With B3LYP-D4/C-PCM, we obtain for the first intermediate in the aqueous cleavage of the Si-C bond of SiF3-CH2NH2 (a cluster model of a low-k film, as made or after a plasma) by HF (3 further explicit waters, etchant at 1 mol/L, associative path; at this point: adduct) a d(Si–C) for the bond to the leaving group of 1.896 Å, an internuclear separation R(Si–O) of the new bond of 1.677 Å and an angle between the newly bound group and the leaving group at the reaction center of 122 °.